First-principles data

| Crystal | Space group | Case | Functional | Mean atomic volume [A^3/atom] |
|---|---|---|---|---|
| rhombohedral InGaSeTe | R3m | - | LDA | 28.1 |
| rhombohedral Al₂PSb | R3m | external pressure of 1 GPa | MACE-MPA-0 (machine-learned potential) | 24.4 |